[GGA-PBEsol] ordered WSe₀.₂₅Te₁.₇₅ in P3m1, No. 156 (remark: doubtful): electron band mass = 0.46 m_0
[r2SCAN+D3(BJ)] K2ClBr in R-3m: electron band mass = 0.41 m_0
[PBEsol+SOC] Al₃GaP₂As₂ in Pm, No. 6, uniaxial strain ∥ [001]: +1.6% (remark: doubtful): electron band mass = 0.33 m_0
[LDA] Al₂GaInO₆ in R3, No. 146: electron band mass = 0.33 m_0
[GGA-PBEsol] SnHfO₄ in Cmmm, No. 65, [010] axis strained by +2%, remaining dimensions unchanged: electron band mass = 0.32 m_0
[revPBE+D3(BJ)] BiAgSeTe in R3m, No. 160, +2.4% (11-20) biaxial strain, out-of-plane dimension fixed (remark: doubtful: the k-points may have missed a band edge, or a crossing of bands): electron band mass = 0.42 m_0
[r2SCAN+rVV10] MgPbSeTe in P3m1, No. 156: electron band mass = 0.38 m_0
[PW91] Sn3Si5 in C2/c, on the lattice of Ge3Si5 (remark: doubtful: the gap is so narrow that the bands may be inverted): electron band mass = 0.22 m_0